Calculated properties

perovskite BaZrS$_3$ (+1.5% biaxial strain in the (010) plane) was studied in GGA-PBE, where its direction-averaged hole mass m$_h$ (harmonic mean) equals 0.370 m₀.
Within GGA-PBEsol, trigonal LaYAl$_2$O$_6$ (P$\bar{3}$m1) (on the lattice of LaScAl2O6) is found to have a direction-averaged hole mass m$_h$ (harmonic mean) of 1.619 m₀.
Within DFT-LDA, Pb2HfSnO6 (P4/mmm) (remark: doubtful) is found to have a direction-averaged hole mass m$_h$ (harmonic mean) of 1.666 m₀.
Within DFT-LDA, a two-dimensional crystal of CdSn$_3$O$_4$ (+2% uniaxial strain in its plane, at right angles to a shortest lattice vector, other dimensions held) (remark: doubtful) is found to have a direction-averaged hole mass m$_h$ (harmonic mean) of 3.168 m₀.